Within r²SCAN, a cubic Al20 La1 V2(110) slab [Fd-3m] (terminated by half a layer of VAl over 2 Al) is found to have a tensile surface stress averaged over directions of 1.8 N/m.

a columbite CoNb₂O₆(110) slab (terminated by O over O and CoNb) was studied in r2SCAN+U, where its tensile surface stress averaged over directions equals -0.7 N/m.

Within r²SCAN, a tetragonal La1 Os2 Si2(103) slab [I4/mmm] (terminated by Os over Si) is found to have a work function of 4.05 eV.

a MnP-type PdSn(101) slab (terminated by Sn over Pd₂Sn) was studied in r²SCAN, where its surface energy equals 1.05 J/m².